Q: What does r²SCAN give for tetragonal CoPt9Al2 in P4/mmm?
A: The mean Bader charge (Co) is 0.80 e, the mean Bader charge (Pt) is -0.57 e and the mean Bader charge (Al) is 2.18 e.

Q: What does r²SCAN+rVV10 give for Sc(NO3)3 in P21/c?
A: The mean Bader charge (Sc) is 2.16 e, the mean Bader charge (N) is 0.91 e and the mean Bader charge (O) is -0.54 e.

Q: What does r²SCAN give for AgCu2TaS4 in I-42m?
A: The mean Bader charge (Ag) is 0.47 e, the mean Bader charge (Cu) is 0.59 e, the mean Bader charge (Ta) is 2.03 e and the mean Bader charge (S) is -0.92 e.

Q: What does r²SCAN+U give for triclinic Bi2MnPd3O8 in P-1?
A: The mean Bader charge (Bi) is 1.93 e, the mean Bader charge (Mn) is 1.88 e, the mean Bader charge (Pd) is 0.94 e and the mean Bader charge (O) is -1.07 e.

Q: What does r²SCAN give for trigonal Y2ZnGa3 in P3m1?
A: The mean Bader charge (Y) is 1.59 e, the mean Bader charge (Zn) is -0.61 e and the mean Bader charge (Ga) is -0.85 e.

Q: What does r²SCAN give for Ca2La2Rh in P4/mmm?
A: The mean Bader charge (Ca) is 0.71 e, the mean Bader charge (La) is 0.53 e and the mean Bader charge (Rh) is -2.47 e.

Q: What does r²SCAN+rVV10 give for α-Mg3Bi2?
A: The mean Bader charge (Mg) is 1.53 e and the mean Bader charge (Bi) is -2.30 e.

Task: estimate the r²SCAN result for monoclinic Hf4AuSb in C2/m.
Answer: mean Bader charge (Hf) 0.74 e, mean Bader charge (Au) -1.67 e and mean Bader charge (Sb) -1.30 e

Q: What does r²SCAN+rVV10 give for orthorhombic SrGdAuTe3 in Cmcm?
A: The mean Bader charge (Sr) is 1.50 e, the mean Bader charge (Gd) is 1.75 e, the mean Bader charge (Au) is -0.46 e and the mean Bader charge (Te) is -0.93 e.

Task: estimate the r²SCAN result for YMgInGa in Pmmm.
Answer: mean Bader charge (Y) 1.39 e, mean Bader charge (Mg) 1.36 e, mean Bader charge (In) -1.35 e and mean Bader charge (Ga) -1.39 e

Q: What does r²SCAN+rVV10 give for cubic Rb2CaCdCl6 in Fm-3m?
A: The mean Bader charge (Rb) is 0.90 e, the mean Bader charge (Ca) is 1.58 e, the mean Bader charge (Cd) is 1.25 e and the mean Bader charge (Cl) is -0.77 e.

Q: What does r²SCAN+rVV10 give for orthorhombic NaMn2GaSe4 in Pmn2_1?
A: The mean Bader charge (Na) is 0.84 e, the mean Bader charge (Mn) is 1.13 e, the mean Bader charge (Ga) is 1.12 e and the mean Bader charge (Se) is -1.06 e.

Task: estimate the r²SCAN result for orthorhombic Y6Ru5Rh in Immm.
Answer: mean Bader charge (Y) 1.52 e, mean Bader charge (Ru) -1.52 e and mean Bader charge (Rh) -1.53 e

Task: estimate the r²SCAN+U result for rhombohedral LiMn2SbO6 in R3.
Answer: mean Bader charge (Li) 0.91 e, mean Bader charge (Mn) 1.80 e, mean Bader charge (Sb) 3.01 e and mean Bader charge (O) -1.25 e

Q: What does r²SCAN+rVV10 give for monoclinic K2Cu2HgCl6 in C2/m?
A: The mean Bader charge (K) is 0.88 e, the mean Bader charge (Cu) is 0.61 e, the mean Bader charge (Hg) is 0.90 e and the mean Bader charge (Cl) is -0.65 e.

Task: estimate the r²SCAN result for FeRh2Pt8 in C2/m.
Answer: mean Bader charge (Fe) 1.05 e, mean Bader charge (Rh) 0.24 e and mean Bader charge (Pt) -0.19 e